Calculations on the loss of H2O from BCl(OH2) to give BCl in the gas phase with PBE0-D3(BJ)//ωB97X-D3(BJ) (remark: not checked against measurements) yield a D_0 of 0.14 eV.
With ωB97M-V//ωB97X-D3(BJ), we obtain for the gas-phase dissociation Ta(NEt2)2 → Ta(NEt2) + NEt2 (remark: not checked against measurements) a D_0 of 3.93 eV.
Calculations on the gas-phase dissociation BCl(OiPr) → BCl + OiPr with B2GP-PLYP-D3(BJ)//ωB97X-D3(BJ) (remark: not checked against measurements) yield a D_0 of 4.36 eV.
Calculations on BiBr → Bi + Br (gas phase) with PBE0-D3(BJ)//ωB97X-D3(BJ) (remark: not checked against measurements) yield a D_0 of 2.73 eV.
Calculations on the gas-phase dissociation CH2SiMe3 → SiMe3 + CH2 (parent molecule: trimethylsilylmethyl radical) with r²SCAN-D4//ωB97X-D3(BJ) (remark: not checked against measurements) yield a D_0 of 4.14 eV.
With PBE0-D3(BJ)//ωB97X-D3(BJ), we obtain for the gas-phase dissociation SiMeCl3 → SiCl3 + CH3 (remark: not checked against measurements) a D_0 of 3.86 eV.
Calculations on the gas-phase dissociation SiMe3(OH) → SiMe2(OH) + CH3 with PBE0-D3(BJ)//ωB97X-D3(BJ) (remark: not checked against measurements) yield a D_0 of 3.82 eV.
Calculations on H atom loss from gaseous CHF2 to form CF2 with r²SCAN-D4//ωB97X-D3(BJ) (remark: not checked against measurements) yield a D_0 of 2.96 eV.
With r²SCAN-D4//ωB97X-D3(BJ), we obtain for the loss of C2H4 from GaH3(C2H4) to give GaH3 in the gas phase (remark: not checked against measurements) a D_0 of 0.42 eV.
Calculations on the loss of NH2 from VO(NH2)2 to give VO(NH2) in the gas phase with CCSD(T)//ωB97X-D3(BJ) (remark: not checked against measurements; some of this molecule's thresholds have a large triples correction) yield a D_0 of 4.36 eV.
With B2GP-PLYP-D3(BJ)//ωB97X-D3(BJ), we obtain for the gas-phase dissociation RuEt(CO)2 → Ru(CO)2 + C2H5 (remark: not checked against measurements) a D_0 of 2.38 eV.
With r²SCAN-D4//ωB97X-D3(BJ), we obtain for the gas-phase dissociation IrMe3 → IrMe2 + CH3 (remark: not checked against measurements) a D_0 of 2.64 eV.